amorphous Ti72Al18C10, melt-quenched | DFT-PBEsol (remark: a learned potential made the glass) | typical C–C nearest-neighbor distance: 3.54 Å | typical distance from C to its nearest Al neighbor: 3.43 Å | typical distance from C to its nearest Ti neighbor: 2.06 Å | typical Al–Al nearest-neighbor distance: 2.69 Å | typical distance from Al to its nearest Ti neighbor: 2.67 Å | typical Ti–Ti nearest-neighbor distance: 2.65 Å
α-SiO₂ (cristobalite) (101) with 4.9 surface Si-CH₃ moieties per nm², etch step (*O)3Si(CH3) + HCl(g) → (*O)2SiCl(CH3) + *OH (HCl breaking the Si-O back bond), cell area 1.63 nm² | transition-state theory on HSE06-D3(BJ)//r²SCAN+rVV10 (remark: r2SCAN+rVV10 missed its lab check on barriers) | log₁₀[r(1 Torr, 25 °C)/s⁻¹] for reaction from the gas phase (r per free site): -21.5 | log₁₀[r(1 Torr, 250 °C)/s⁻¹] for reaction from the gas phase (r per free site): -11.3 | log₁₀[r(1 Torr, 600 °C)/s⁻¹] for reaction from the gas phase (r per free site): -5.8 | log10 of the forward rate constant (s⁻¹) at 25 °C, starting from the adsorbed reactant: -16.9 | log10 of the forward rate constant (s⁻¹) at 250 °C, starting from the adsorbed reactant: -4.6 | log10 of the forward rate constant (s⁻¹) at 600 °C, starting from the adsorbed reactant: 1.9